Simulation summary

crystal  space group  method  result
NbNiSi  F$\bar{4}$3m  optB88-vdW  elastic stiffness c44 71.01 GPa; ν$_H$ 0.331; isotropic aggregate V$_P$ 6.356 km/s; speed of sound (shear waves, polycrystal) 3.197 km/s; Debye temperature from elastic wave velocities 430.8 K
Cd3Hg3S5Se  P3m1  PBEsol  elastic stiffness c44 13.46 GPa; ν$_H$ 0.376; isotropic aggregate V$_P$ 3.552 km/s; speed of sound (shear waves, polycrystal) 1.583 km/s; Debye temperature from elastic wave velocities 180.1 K
Al$_7$P$_2$As$_5$  R3m  PET-MAD-S 1.6 (machine-learned potential)  elastic stiffness c44 36.57 GPa; ν$_H$ 0.254; H$_V$ (empirical estimate) 6.287 GPa; isotropic aggregate V$_P$ 6.150 km/s; speed of sound (shear waves, polycrystal) 3.531 km/s; Debye temperature from elastic wave velocities 415.4 K
NbSiC$_2$  P$\bar{4}$m2  PET-OMat-S (machine-learned potential)  elastic stiffness c44 30.95 GPa; ν$_H$ 0.390; isotropic aggregate V$_P$ 7.091 km/s; speed of sound (shear waves, polycrystal) 3.007 km/s; Debye temperature from elastic wave velocities 436.4 K